Y₃As₂Se (space group Immm) | r2SCAN meta-GGA | width of the hyperbolic region: 0.00 eV | mean imaginary dielectric constant ε₂ due to interband transitions at wavelengths of 800 to 2500 nm: 0.50
K3CeCr2O8 (space group Cm) | r²SCAN+U | calculated band gap: 0.28 eV
Sn₂PuInBr₈ (space group P2/m) | r²SCAN+rVV10 shifted to the HSE06 gap | refractive index n (λ → ∞): 2.10 | electronic contribution to the dielectric constant: 4.42 | n(589 nm): 2.22 | long-wavelength birefringence: 0.026 | birefringence at 589 nm: 0.031 | direct absorption onset at α = 1 μm⁻¹: 2.51 eV
Y3Sc7 (space group C2/m) | r2SCAN meta-GGA | occupation n_4d per Y atom: 2.3 | yttrium 4d band centre (filled states only, Fermi level at zero): -0.97 eV | occupation n_3d per Sc atom: 1.7 | scandium 3d band centre (filled states only, Fermi level at zero): -0.84 eV
Y₃SbO₃ (space group C2/m) | r2SCAN meta-GGA | occupation n_2p per O atom: 4.9 | O 2p-band center vs. VBM (occupied states): -5.52 eV
Hg₃Na₄CsF₁₂ (space group Im3̄) | r2SCAN meta-GGA | Hg 5d PDOS at EF (states/eV/Hg atom): 1.67 | F 2p PDOS at EF (states/eV/F atom): 0.83
Tl₂Rb₂GeO₄ (space group P2₁/m) | r²SCAN+rVV10 | occupation n_4p per Rb atom: 5.9 | Rb 4p-band center vs. VBM (occupied states): -10.03 eV | occupation n_6s per Tl atom: 1.6 | Tl 6s-band center vs. VBM (occupied states): -4.02 eV | occupation n_6p per Tl atom: 0.9 | Tl 6p-band center vs. VBM (occupied states): -2.89 eV
GaPtRuHf (space group I4̄m2) | r2SCAN meta-GGA | shortest Hf–Pt bond length: 2.75 Å | shortest Hf–Ru bond length: 2.75 Å | shortest Ru–Ga bond length: 2.75 Å